Simulation summary

gas-phase ion-pair formation e⁻ + OsCp2 → OsCp⁺ + Cp⁻ + e⁻
functional: r2SCAN-D4//ωB97X-D3(BJ)
remark: not checked against measurements
thermochemical reaction threshold ΔE(0 K): 11.05 eV

scission of surface-bound MoH(CO) into surface-bound MoH and CO on Mo(110)
functional: RPBE//rev-vdW-DF2
remark: this method puts whole depositions too far uphill
ΔrE for separately adsorbed species: 0.46 eV